[r2SCAN+rVV10] 2H-VS₂: shear elastic modulus = 29 GPa, Young's modulus = 73 GPa
[DFT (r2SCAN)] MnCrNbO6 (space group P42nm): shear elastic modulus = 115 GPa, Young's modulus = 297 GPa
[G₀W₀@r2SCAN, with spin-orbit coupling where it matters, at 300 K] ordered Ge₀.₇₅Si₀.₂₅O₂ (space group Cmmm): DOS mass of holes m_dh from G0W0 quasiparticle bands = 1.35 m0
[vdW-DF-cx] ordered W₀.₇₅Mo₀.₂₅Se₂ (space group P-6m2): total magnetic moment per atom = 0.00 μB per atom